{"formula": "ordered Sb2S0.5Se2.5", "sg": "No. 12", "case": "ε_biax = -3.6% in the (001) plane", "xc": "TPSS", "density of states within about 0.2 eV of the Fermi level [states/eV per atom]": 0.221}
{"formula": "AlTi2N MAX phase", "case": "-0.8% uniaxial strain parallel to [0001]", "xc": "DFT (PBEsol)", "density of states within about 0.2 eV of the Fermi level [states/eV per atom]": 0.459, "energy relative to the unstrained cell [meV/atom]": 0.625, "uniaxial stress, positive in tension [GPa]": -2.055}